{"compound": "the gas-phase dissociative electron attachment e⁻ + Co(vtms)(CO)(NO) → Co(vtms)(CO) + NO⁻", "system": "vtms: vinyltrimethylsilane", "method": "B2GP-PLYP-D3(BJ)//ωB97X-D3(BJ)", "remark": "not checked against measurements; spin-contaminated; an electronic state is unsure", "thermochemical onset at 0 K [eV]": 1.96}
{"compound": "gas-phase DEA to Nb(iPr)Cl4 giving NbCl4⁻ + the isopropyl radical", "method": "r2SCAN-D4//ωB97X-D3(BJ)", "remark": "not checked against measurements", "thermochemical onset at 0 K [eV]": -1.06}
{"compound": "TeH⁺ + hmds + 2 e⁻ channel of gas-phase electron-impact ionization of TeH(hmds)", "system": "hmds: bis(trimethylsilyl)amido", "method": "ωB97M-V//ωB97X-D3(BJ)", "remark": "not checked against measurements", "thermochemical onset at 0 K [eV]": 11.34}
{"compound": "the gas-phase dissociative ionization e⁻ + SeMe(OtBu) → SeMe⁺ + OtBu + 2 e⁻", "method": "r2SCAN-D4//ωB97X-D3(BJ)", "remark": "not checked against measurements", "thermochemical onset at 0 K [eV]": 10.95}
{"compound": "gas-phase ion-pair formation e⁻ + Ir(NMe2)3 → Ir(NMe2)2⁻ + NMe2⁺ (rearranged) + e⁻", "method": "PBE0-D3(BJ)//ωB97X-D3(BJ)", "remark": "not checked against measurements", "thermochemical onset at 0 K [eV]": 7.83}
{"compound": "gas-phase dissociative electron attachment e⁻ + Sn(OH)(iPr-amd) → Sn(iPr-amd) + OH⁻", "system": "iPr-amd: N,N'-diisopropylacetamidinato", "method": "ωB97M-V//ωB97X-D3(BJ)", "remark": "not checked against measurements", "thermochemical onset at 0 K [eV]": 2.23}
{"compound": "gas-phase dissociative ionization e⁻ + PhPO3H2 → C6H6O2P (SMILES O=[P](O)c1ccccc1) + OH⁺ + 2 e⁻", "system": "parent molecule: phenylphosphonic acid", "method": "CCSD(T)//ωB97X-D3(BJ)", "remark": "not checked against measurements", "thermochemical onset at 0 K [eV]": 18.02}
{"compound": "gas-phase dissociative ionization e⁻ + Ru(CO)2(tBu-dad) → Ru(CO)2 + tBu-dad⁺ + 2 e⁻", "system": "tBu-dad: 1,4-di-tert-butyl-1,4-diazabutadiene", "method": "PBE0-D3(BJ)//ωB97X-D3(BJ)", "remark": "not checked against measurements; a ground state's spin is unsure", "thermochemical onset at 0 K [eV]": 11.09}